Calculated properties

hydroxylated rutile SnO2(110) with 4.7 terminal and 4.7 bridging OH per nm², O atom (in HOZn; bonded to H and Zn; accepting an H bond from O) of the adsorbed product of the step O-ZnEt* + H2O → O-Zn(OH)* + C2H6 (earlier: ZnEt2 binds at O-H and loses Et as C2H6), surface coverage 0.78 nm⁻²; r²SCAN on r²SCAN+rVV10 geometries (remark: the product may have lower forms); Bader charge of O (ground state): -1.23 e; Bader charge of O (with the core hole, counting its charge): -0.76 e; adsorbate's gain of Bader electrons with the core hole (which overstates the charge transfer): 0.21
monoclinic ZrO2 [P21/c], Al on Zr's site next to N on O's site, charge +3, spin 1/2, on the O site with 3 Zr at a mean 2.09 Å, about C1 symmetry, nucleus: N with 2 O at 1.30 to 1.35 Å, 1 Al at 1.92 Å and 1 Zr at 2.86 Å, part of the defect and with the most spin; HSE06; principal ¹⁴N hyperfine value (smallest in size): 5.59 MHz; principal ¹⁴N hyperfine value (middle in size): 6.77 MHz; principal ¹⁴N hyperfine value (largest in size): 108 MHz; core-polarization part of the isotropic ¹⁴N hyperfine coupling: -33.3 MHz
AlHF2 on Al-terminated NiAl(100); detailed balance with unit sticking on rev-vdW-DF2 (remark: this method missed its lab check on binding energies); log10 of the desorption rate constant in s⁻¹ (200 °C): -8.8; log10 of the desorption rate constant in s⁻¹ (300 °C): -4.3; log10 of the desorption rate constant in s⁻¹ (400 °C): -1.1
bare Si(100), with buckled dimers (p(2×2)), band of the antisymmetric Hf-Cl stretch of Cl bonded to Hf (mixed with the motion of the slab's own bonds; one mode per cell) at the reacting site after the step HfCl3* → HfCl2* + Cl* (earlier: HfCl4 dissociates at its bond to Cl), 1.2 nm² cell; rev-vdW-DF2 (remark: not checked against measurements; the product may have lower forms; less sure, as it couples to atoms that were held); infrared intensity (per cell, field normal to the surface): 7.2 km/mol
amorphous In-Ga oxide (In:Ga = 2:1), O atom (bonded to 2 In and 2 Ga at 1.89 to 2.56 Å), defect-free, quenched sample 7; r²SCAN with semicore states (remark: such values missed their lab check; a learned potential made the glass); quadrupole coupling C_Q of ¹⁷O: -1.19 MHz
hexagonal La2O3 [P-3m1], C on O's site, net spin 2 μB at charge +2 and 1 μB at charge +1; HISS (remark: one charge is never the lowest (negative U); this method missed its lab check); transition level above valence band (+2/+1): 3.62 eV; transition level below conduction band (+2/+1): 2.27 eV
gaseous RhMe, name: methylrhodium; binary-encounter-Bethe (BEB) theory on G0W0 levels//ωB97X-D3(BJ) (remark: not checked against measurements; a ground state's spin is unsure); electron-impact ionization rate coefficient (Maxwellian electrons, kT = 2 eV): 8.3e-16 m³/s; electron-impact ionization rate coefficient (Maxwellian electrons, kT = 3 eV): 4.9e-15 m³/s; electron-impact ionization rate coefficient (Maxwellian electrons, kT = 5 eV): 2.4e-14 m³/s; electron-impact ionization rate coefficient (Maxwellian electrons, kT = 10 eV): 9.8e-14 m³/s
trigonal Al3 Ni2 [P-3m1], vacancy-mediated W diffusion, Ni-substitutional, in a pair with V_Ni, rich limits at Δμi = 0 or zero vacancy formation energy, whichever is reached first, without other compounds; optB86b-vdW on r²SCAN geometries (remark: the same calculation in r2SCAN missed its lab check; an upper bound; diffusion in real samples may be far faster); activation energy of diffusion with equilibrium vacancies (Ni-rich): 3.51 eV; activation energy of diffusion with equilibrium vacancies (Al-rich): 1.96 eV
gas-phase reaction of RhCl(PF3)2 with (CH3)3CNH2 to form Rh((CH3)3CNH)(PF3)2 by proton transfer and HCl elimination; collision-limit rate theory on r²SCAN-D4//ωB97X-D3(BJ) (remark: the same calculation in ωB97M-V missed its lab check on rates; no saddle was found, and the real rate may be far lower; the pair may be trapped as a complex); log10 of an upper bound on the rate constant in cm³ molecule⁻¹ s⁻¹ (100 °C, high-pressure limit): -19.0; log10 of an upper bound on the rate constant in cm³ molecule⁻¹ s⁻¹ (200 °C, high-pressure limit): -17.4; log10 of an upper bound on the rate constant in cm³ molecule⁻¹ s⁻¹ (300 °C, high-pressure limit): -16.3; log10 of an upper bound on the rate constant in cm³ molecule⁻¹ s⁻¹ (400 °C, high-pressure limit): -15.5
bare Rh(111) following bromine adsorption, 16.1 × 10¹⁴ cm⁻² Br added, periodic surface cell, 0.75 nm² in area; r²SCAN+rVV10 (remark: a rebuilt layer, which a real surface needn't reach; r2SCAN+rVV10's magnetism here may be an artefact; this method missed its lab check on level shifts); work function: 6.80 eV; change in work function from the unmodified surface: 1.56 eV
cubic Ni3 Si1 [Pm-3m], Cu-on-Si substitution (Cu_Si), Δμi ≤ 0 and vacancy E_f ≥ 0 as the only bounds on the rich limits, no limits from other compounds; r²SCAN (remark: not checked against measurements); solution energy (Ni-rich, Cu from bulk Cu): 0.48 eV; solution energy (Si-rich, Cu from bulk Cu): 2.22 eV
zincblende ZnS [F-43m], H–Ag complex (H_i–Ag_Zn), charge 0, C3v symmetry, local vibrational mode: the 3rd highest of 4, mostly of atoms other than the defect's H, 2-fold degenerate, in a phonon gap; r²SCAN (remark: its lab check passed, but had no case like this); isotope shift of the harmonic wavenumber (D in place of the defect's H): -8.0 cm-1; harmonic H/D wavenumber ratio (D in place of the defect's H): 1.032
Re2 on θ-TaN(0001) terminated by a full NH layer in place of the next N, unreacted on the surface; r²SCAN+rVV10 (remark: this method missed its lab check; rests on an intact structure that is metastable against reacting with the surface; the slab's magnetism may be an artefact; an idealized termination; the flat form isn't level); energy of the heaped or upright form less the flat-lying form: -1.01 eV
CN(ads) → C(ads) + N(ads) on NiSi(111) with Ni/Si termination; harmonic transition-state theory on RPBE//rev-vdW-DF2; log10 of the forward rate constant in s⁻¹ (200 °C): -2.6; log10 of the forward rate constant in s⁻¹ (300 °C): 0.2; log10 of the forward rate constant in s⁻¹ (400 °C): 2.1
Ge (Fd-3m) with Be on 0.781% of the Ge sites (3.4×10²⁰ cm⁻³), periodic array of neutral dopants, at the undoped r2SCAN lattice, no spin-orbit coupling, conduction band edge taken at L; LAK on r²SCAN geometries (remark: the same calculation in HSE06 missed its lab check); calculated change in the band gap (undoped host with as many holes in jellium): 0.003 eV; rise of the absorption edge (undoped host with as many holes in jellium): 0.581 eV; optical effective mass (undoped host with as many holes in jellium): 0.297 m_e; unscreened plasma energy (undoped host with as many holes in jellium): 1.78 eV
the reaction Mo(N(CH3)2)4* → Mo(CH3NCH2)(N(CH3)2)3* + H* on Mo(321) precovered with 5.4 Si per nm², 1.67 nm² cell; rev-vdW-DF2 (remark: this method missed its lab check on clean surfaces' barriers); activation barrier from the adsorbed reactant: 0.60 eV; energy of the transition state relative to the gas-phase reactant: -0.68 eV